SrLaLiSSe2 (Cmcm)
functional: PET-OMat-S (machine-learned potential)
cell volume per atom: 26 A^3/atom

NiAs-type ScTe (P6_3/mmc), biaxial ε∥ = +2%, (11-20) plane
functional: PBEsol
lowest Γ-point phonon frequency excluding acoustic modes (imaginary reported as negative): 114.0 cm-1

TiPd2Sb (P4/mmm)
functional: r2SCAN
electrical resistivity at 300 K: 28 μΩ cm

ordered In0.75Al0.25As0.5P0.5 (Cmm2)
functional: PBEsol+D3(BJ)
cell volume per atom: 25 A^3/atom